Calculated properties

With DFT-HSE06, we obtain for CuScTeSe [P21/m] an average volume per atom of 25 Å^3/atom.